First-principles data

RPBE run on gallium antimonide (GaSb) [F-43m], in uniaxial strain normal to (111), lateral lattice held (remark: not checked against measurements) finished: ideal strength under uniaxial strain (first maximum of the true stress) = 7.02 GPa, nominal tensile strain at the stress maximum = 15 %
RPBE run on boron arsenide (BAs) [F-43m], in uniaxial strain normal to (110), lateral lattice held (remark: not checked against measurements) finished: ideal strength under uniaxial strain (first maximum of the true stress) = 29.7 GPa, nominal tensile strain at the stress maximum = 24 %
HSE06 on r2SCAN geometries run on aluminum arsenide (AlAs) [F-43m], in uniaxial strain normal to (111), lateral lattice held (remark: not checked against measurements) finished: ideal strength under uniaxial strain (estimated at the r2SCAN peak strain) = 14.7 GPa
DFT (PBEsol) run on zirconium nitride (ZrN) [Fm-3m], in uniaxial strain normal to (111), lateral lattice held (remark: not checked against measurements; in r2SCAN an instability sets in before the peak) finished: ideal strength under uniaxial strain (first maximum of the true stress) = 85.2 GPa, nominal tensile strain at the stress maximum = 45 %